Simulation summary

formula, space group, system, theory, remark, emission width at 0 K (electron capture at charge +2) [eV]
monoclinic hafnium(IV) oxide, #14, "complex of a F atom occupying an O lattice site and a vacancy on the O sublattice, on O bonded to 3 Hf at 2.08 Å on average and O bonded to 3 Hf at 2.08 Å on average, magnetization 1 μB per cell at charge +2 and 0 μB per cell at charge +1, not the lowest-energy form at charge +1", DD-r2SCAN, the pair isn't bound at some charges; such values missed their lab check, 0.47